crystal  space group  theory  result
Al₃Rh₂NiZr₂Hf  Amm2  DFT-r2SCAN  Fermi-level DOS projected onto Hf 5d orbitals (per eV per Hf atom) 0.51; Fermi-level DOS projected onto Zr 4d orbitals (per eV per Zr atom) 0.59; Fermi-level DOS projected onto Ni 3d orbitals (per eV per Ni atom) 0.38; Fermi-level DOS projected onto Rh 4d orbitals (per eV per Rh atom) 0.39; Fermi-level DOS projected onto Al 3p orbitals (per eV per Al atom) 0.37
IrV₃Ta₂  P6₃/mmc  DFT-r2SCAN  (ρλ)_max (worst transport axis) 21.7 ×10⁻¹⁶ Ω m²
NpTlGeO₅  C2/c  DFT-r2SCAN  electron band mass 8.10 mₑ
Co5FeS8  F-43m  DFT-HSE06  calculated Eg 1.34 eV
Sr3Mn2VO9  P2/c  r²SCAN+U  V–O nearest-neighbor distance 1.77 Å; Mn–O nearest-neighbor distance 1.90 Å; Sr–O nearest-neighbor distance 2.64 Å
Sn₄Pd₃  C2/m  DFT-r2SCAN  elastic stiffness C46 5.6 GPa
Hf2FeSi  Cmcm  DFT-r2SCAN  formation enthalpy -0.51 eV per atom
CsC₆  P6₃/mmc  DFT-r2SCAN  σ_abs/V for a small spherical nanoparticle in water at λ = 400–700 nm 42 μm²/μm³; σ_abs/V for a small spherical nanoparticle in water at λ = 700–1350 nm 7.3 μm²/μm³
SnAg₂Mg₈  Imm2  DFT-r2SCAN  ε2^inter(0.5 eV) 96; ε2^inter(0.75 eV) 63; ε2^inter(1 eV) 49; ε2^inter(1.25 eV) 49; ε2^inter(1.5 eV) 40; ε2^inter(2 eV) 25
Al₂AuCuS₄  I4̄2m  DFT-r2SCAN  in-plane electron effective mass m*ab 0.21 mₑ; effective electron mass in the c direction 0.29 mₑ
Na₂Co₂(C₂O₄)₃·2H₂O  P2₁/c  r²SCAN+U+rVV10  calculated smallest direct gap 3.26 eV
RbNa3S2  C2/m  r²SCAN+rVV10 shifted to the HSE06 gap  589 nm refractive index along an indicatrix axis inclined at 36° to a 1.96; index of refraction along b at a wavelength of 589 nm 1.97; RI at 589 nm (25° from the c axis) 1.99
GaCdPr  P6̄2m  DFT-r2SCAN  elastic stiffness C11 114 GPa; elastic stiffness C12 37.6 GPa; elastic stiffness C13 45.8 GPa; elastic stiffness C33 113 GPa; elastic stiffness C44 56.2 GPa
VTa  Cmcm  DFT-r2SCAN  σ_abs/V for a small spherical nanoparticle in water at λ = 400–700 nm 9.5 μm²/μm³; σ_abs/V for a small spherical nanoparticle in water at λ = 700–1350 nm 3.2 μm²/μm³
Rb2PbCe2S6  C2/m  r²SCAN with spin–orbit coupling  energy separation of the spin-split valence bands 0.00 meV; valence-band spin-splitting coefficient α 0.00 eV Å; conduction-band spin splitting 0.00 meV; conduction-band spin-splitting constant α 0.00 eV Å
TiAgPS₅  P1̄  r²SCAN+rVV10  mean Ag Bader volume 20.7 Å3; mean Ti Bader volume 9.0 Å3; mean P Bader volume 9.8 Å3; mean S Bader volume 27.6 Å3
IrDyGe₂  Immm  DFT-r2SCAN  modulus of elasticity in shear 60.9 GPa; tensile modulus 159 GPa; ν 0.31; D_calc 11 g cm⁻³; hydrostatic bulk modulus 136 GPa; universal anisotropic index 0.53
UCo₂Ag₂S₆  C2/m  DFT-r2SCAN  Vzz at the Ag nucleus -3.27 ×10²¹ V/m²; EFG asymmetry (Ag) 0.69; Vzz at the Co nucleus -1.09 ×10²¹ V/m²; EFG asymmetry (Co) 0.85; abs(CQ) for Co 11.1 MHz; highest ν_NQR(Co) 2.19 MHz
anti-Ruddlesden-Popper Bi₂Ba₄O  -  r²SCAN+rVV10  calculated Eg 0.84 eV
potassium hyperoxide (KO₂)  Immm  DFT-HSE06  calculated smallest direct gap 2.31 eV
Co₂KCs₃Cl₈  P3̄m1  r²SCAN+U+rVV10  electron band mass 26.00 mₑ
strontium pentafluoroaluminate (SrAlF₅)  P2₁2₁2₁  DFT-r2SCAN  VB1–VB2 splitting 0.00 eV
LaSrNa₂F₈  I4̄m2  DFT-r2SCAN  mean atoms-in-molecules (AIM) charge on Na 0.92 e; mean atoms-in-molecules (AIM) charge on Sr 1.72 e; mean atoms-in-molecules (AIM) charge on La 2.36 e; mean atoms-in-molecules (AIM) charge on F -0.74 e
Zn₁₆MgY₂  R3m  DFT-r2SCAN  reflectance dip wavelength 660 nm; R_min at the reflectivity dip 59 %
Mg₉Si₅  R3̄c  DFT-r2SCAN  Pugh's ratio B/G 1.45; speed of sound (longitudinal) 7.37 km s⁻¹; transverse sound velocity 4.41 km s⁻¹; average speed of sound 4.88 km s⁻¹; characteristic Debye temperature Θ 541 K; minimum phonon thermal conductivity 1.2 W m-1 K-1
nickelic oxide (Ni₂O₃)  Ia3̄  r²SCAN+U  elastic stiffness C11 301 GPa; elastic stiffness C12 131 GPa; elastic stiffness C44 86.5 GPa
Bi₃Ag₄GeTe₈  R3̄m  r²SCAN+rVV10  ε2^inter(3 eV) 18; ε2^inter(5 eV) 1.7
Rh₄VTi₅  P4/mmm  DFT-r2SCAN  mean Ti Bader volume 10.2 Å3; mean V Bader volume 16.3 Å3; mean Rh Bader volume 20.2 Å3
olivine ZnLu₂S₄  -  r²SCAN shifted to the HSE06 gap  long-wavelength index of refraction 2.35; electronic part of the relative permittivity (εel) 5.51; refractive index at 589 nm 2.45; long-wavelength birefringence 0.011; birefringence at a wavelength of 589 nm 0.015; V-number 17
YPb₂SbO₆  C2/m  DFT-r2SCAN  formation energy relative to the convex hull 21 meV atom⁻¹; atomization energy per atom 4.99 eV per atom; D_calc 8.35 g cm⁻³; formation energy with SOC -1.989 eV per atom
PdRb₂Cl₂F₄  I4/mmm  r²SCAN shifted to the HSE06 gap  ordinary refractive index at 589 nm 1.74; refractive index along the c axis at 589 nm 2.18
Ag₃RbS₂  C2/m  DFT-r2SCAN  mean atoms-in-molecules (AIM) charge on Rb 0.82 e; mean atoms-in-molecules (AIM) charge on Ag 0.30 e; mean atoms-in-molecules (AIM) charge on S -0.86 e